First-principles data

- Si (001) (2×1 phase, H-capped elsewhere), band of the Si-Si stretch of SiH3 bonded to Si (mixed with the motion of the slab's own bonds; one mode per cell) at the reacting site after the step Si2H6(g) → SiH3* + SiH3* (at the two atoms of one dimer (bare Si and bare Ge)), A_cell = 2.4 nm²: r2SCAN+rVV10 (remark: the product may have lower forms) mean length of the stretching bonds 2.347 Å, Cartesian force constant between the bond's two atoms (along the bond) 8.8 eV/Å², share of the named motion in the band 72 %
- bare monoclinic HfO2(-111), reaction Hf(SCH3)2* + CH3SH(g) → Hf(SCH3)3* + H* (on O) at a top Hf atom (originally bonded to 6 O), 1.31 nm² cell: HSE06-D3(BJ)//r2SCAN+rVV10 (remark: not checked against measurements; a state may be metastable) reaction energy of the ligand's uptake 0.00 eV